Calculated properties

| Crystal | System | Functional | IP [eV] |
|---|---|---|---|
| Br6 Sn1 Zn1 | ultrathin sheet, +1% in-plane biaxial strain | r2SCAN meta-GGA | 7.48 |